First-principles data

| Formula | Space group | System | Method | Remark | ΔE$_{sub}$ [eV] |
|---|---|---|---|---|---|
| NaBrF$_{2}$ | #194 | Te at the Br position, 1 in 8 | DFT (LDA) | doubtful: the cell's symmetry or starting geometry may have kept it from a lower structure | 0.72 |
| Ti$_{4}$VC$_{2}$N$_{3}$ | #160 | O at the N position (site 3 of 3), 1 in 12 | SOGGA11 | doubtful: it includes the strain energy of another functional's geometry | -1.33 |
| zinc-blende indium monoarsenide | #216 | B at the In position, 1 in 16 | DFT (LDA) | doubtful: it includes the strain energy of another functional's geometry | 1.64 |
| InGa2Al2P5 | I-4m2 | Sn substituting for Ga, 1 in 6 | DFT-r2SCAN | - | 2.02 |